Calculated properties

1. orthorhombic SrSnO3 (Imma), Ge at the Sn position, sublattice concentration 1/6: WC (remark: doubtful: it includes the strain energy of another functional's geometry) substitution energy E_sub 0.2 eV
2. orthorhombic Cd2ZnO3 (Imm2), Sb at the Cd position, sublattice concentration 1/10: SevenNet-l3i5 (machine-learned potential) substitution energy E_sub 0.2 eV
3. HfMn4In (F-43m), Zr substituting for Hf, 1 in 4: DFT-PBEsol substitution energy E_sub 0.0 eV
4. rock-salt NbC (Fm-3m), P at the C position, sublattice concentration 1/27: DFT-PBEsol (remark: doubtful) substitution energy E_sub 1.3 eV
5. tetragonal TiNbMnRu (P4mm), Re at the Mn position, sublattice concentration 1/8: DFT-HSE06 (remark: doubtful: it includes the strain energy of another functional's geometry) substitution energy E_sub -1.8 eV
6. monoclinic BaAs2O6 (C2/c), Sn at the As position (6-fold site), sublattice concentration 1/8: DFT-r2SCAN substitution energy E_sub 0.8 eV
7. trigonal Pt2Ge (P31m), Cu at the Ge position (site 1 of 2), sublattice concentration 1/9: DFT-HSE06 (remark: doubtful: it includes the strain energy of another functional's geometry) substitution energy E_sub 2.0 eV
8. rock-salt CdSe, S at the Se position, sublattice concentration 1/27: DFT (LDA) (remark: doubtful: it includes the strain energy of another functional's geometry) substitution energy E_sub -0.2 eV